| Formula | Symmetry | Method | Result |
|---|---|---|---|
| MgRu2Al10 | Cmcm | r2SCAN meta-GGA | mean Bader charge on magnesium atoms 1.63 e; mean Bader charge on ruthenium atoms -5.61 e; mean Bader charge on aluminum atoms 0.96 e |
| NpHIBr | #160 | r2SCAN+rVV10 | conduction-band density-of-states effective mass 14 m_e; conduction-band effective DOS at 300 K 1.3e+21 cm^-3; ΔE to next CB (same spin) 0.00 eV; density of states effective mass of holes 29 m_e; N_v at 300 K 4e+21 cm^-3; energy offset ΔE to the next same-spin valence band 0.00 eV |
| Eu6SeO12 | R-3 | r2SCAN meta-GGA | per-atom electron population of the occupied O(2p) states 4.8; band center ε_2p − E_VBM of occupied O states -2.66 eV |
| CuPd3O8 | C2/m | r2SCAN + SOC | magnetic anisotropy energy density 0.059 MJ/m³; magnetic anisotropy energy (MAE) 0.049 meV per magnetic atom |
| Hf2ZrB6 | #191 | r2SCAN meta-GGA | mean imaginary dielectric constant ε₂ due to interband transitions at wavelengths of 800 to 2500 nm 24 |
| Ca10(PO4)6Te | #147 | r2SCAN meta-GGA | per-atom electron population of the occupied Te(5p) states 5.4; band center ε_5p − E_VBM of occupied Te states -0.29 eV |
| Na2GdYO4 | #119 | r2SCAN meta-GGA | formation energy relative to the convex hull 2 meV/atom; cohesive energy E_c 5.71 eV atom⁻¹; ρ 5.34 g/cm³ |
| FeAl12 | #204 | r2SCAN meta-GGA | formation energy per atom -0.05 eV atom⁻¹ |
| Ca2ZnZrS5 | #36 | r2SCAN shifted to the HSE06 gap | refractive index in the long-wavelength limit 2.52; electronic dielectric constant 6.33; real part of the complex refractive index at 589 nm 2.79; long-wavelength birefringence 0.098; birefringence at 589 nm 0.148; energy at which direct absorption first reaches 1 per micrometre 2.16 eV |
| YMnCo4 | F-43m | r2SCAN meta-GGA | real relative permittivity (n² − k²) at 633 nm -6.1; imaginary relative permittivity (2nk) at 633 nm 25 |
| C7H4BrN | #14 | r2SCAN+rVV10 | magnitude of the Br quadrupole coupling constant 565 MHz; highest NQR transition frequency for Br 283 MHz |
| MgZr4Co2In4 | #10 | r2SCAN meta-GGA | magnetic moment 0.04 Bohr magnetons per atom |